Calculated properties

Task: estimate the LAK ΔSCF on r2SCAN geometries result for an In atom (neighbours O at 2.10, 2.12, 2.12, 2.17 and 2.18 Å; nearest metal Ga at 3.26 Å; 2.5 Å from the defect) at interstitial H (charge +1; as a hydroxyl; nearest metals Ga at 2.4 Å, Ga at 2.5 Å, In at 2.5 Å, In at 2.6 Å and Zn at 3.3 Å) in a-InGaZnO$_{4}$ (remark: not checked against measurements; a learned potential made the glass; without the cell's charged background, about 0.2 eV higher per unit of positive charge).
Answer: In 3d XPS binding energy shift vs. the mean over In atoms in the defect-free film 0.15 eV